First-principles data

[r2SCAN+rVV10] BeP2O6 [P61]: enthalpy of formation = -2.49 eV atom⁻¹
[r2SCAN+U] Ca2CrMoO6 [P21/c, monoclinic]: enthalpy of formation = -2.73 eV atom⁻¹
[GGA-PBE] TiNiZn [P63/mmc, hexagonal]: enthalpy of formation = -0.32 eV atom⁻¹
[rev-vdW-DF2] half-Heusler HfIrSb [F-43m, cubic]: enthalpy of formation = -0.86 eV atom⁻¹
[r2SCAN0] Li2CO3 [Cm, monoclinic]: enthalpy of formation = -2.03 eV atom⁻¹ [experimental value: Li2CO3 (C2/c): formation enthalpy = -1215.9 kJ/mol, or -2.1003 eV/atom (298 K)]
[r2SCAN+U] CsCr2Cl6 [Cm, monoclinic]: enthalpy of formation = -1.60 eV atom⁻¹
[r2SCAN+rVV10] BiBO3 [P6322, hexagonal]: enthalpy of formation = -2.00 eV atom⁻¹
[GGA-PBE] Ti7O6N3 [P-6, hexagonal], non-spin-polarized: enthalpy of formation = -2.22 eV atom⁻¹
[r2SCAN+rVV10] MnCrTeI [P-3m1]: enthalpy of formation = -0.37 eV atom⁻¹
[r²SCAN] Ta3V2OsIr2 [Pmm2, orthorhombic]: enthalpy of formation = -0.46 eV atom⁻¹
[r²SCAN] Cs2PoO3 [P-3, trigonal]: enthalpy of formation = -1.42 eV atom⁻¹
[r²SCAN] NaPBr6 [R3, rhombohedral]: enthalpy of formation = -0.59 eV atom⁻¹
[r²SCAN] Na2ZnGe [P63/mmc, hexagonal]: enthalpy of formation = -0.20 eV atom⁻¹
[r2SCAN+rVV10] BiIrSe [Pmn21, orthorhombic]: enthalpy of formation = -0.29 eV atom⁻¹
[r2SCAN+rVV10] KBiHfS4 [P21/m, monoclinic]: enthalpy of formation = -1.32 eV atom⁻¹
[r²SCAN] orthorhombic ZrMo2O8: enthalpy of formation = -2.53 eV atom⁻¹